DFT results

* F adsorbed on clean Cu(110), coverage 1.4 nm⁻², reaction F(g) → F(surface), periodic surface cell, 0.72 nm² in area: r2SCAN+rVV10 (remark: this method missed its lab check) mean reaction energy (from zero up to this coverage) -4.33 eV
* hydroxylated m-HfO₂(1̄11) with 2.3 terminal and 2.3 bridging OH groups per nm², loss peak (mostly the O-H stretch of OH bonded to Hf) in the infrared difference spectrum (after less before, reacting groups only, field normal to the surface, 20 cm-1 line width) of the step Mo(CO)6 → Mo(CO)5* + CO, computational cell 1.3 nm² in area: r2SCAN+rVV10 (remark: not checked against measurements; the product may have lower forms) infrared intensity lost (per cell, as that of one line of the same height) 17 km/mol
* C₂H₂* → CHC* + H* on I-precovered Al/Ni-terminated NiAl(110) (3.2 I/nm²), slab area 0.94 × 10⁻¹⁴ cm² per cell: r2SCAN+rVV10//rev-vdW-DF2 (remark: the same calculation in rev-vdW-DF2 missed its lab check on clean surfaces' barriers; the barrier may be too high, as the path starts above the reactants' lowest state; any barrier to entering the layer is left out) energy of the transition state relative to the gas-phase reactant -0.99 eV
* antipolar orthorhombic (Pbca) HfO2 with Al on 12.5% of the cation sites and Nb on 12.5% of the cation sites, stress-free, one quasi-random Hf24Al4Nb4O64 cell: r2SCAN+rVV10 effective coordination number of Al 5.2, mean bond length of Al 1.946 Å, effective coordination number of Hf 6.8, mean bond length of Hf 2.125 Å, effective coordination number of Nb 6.6, mean bond length of Nb 2.043 Å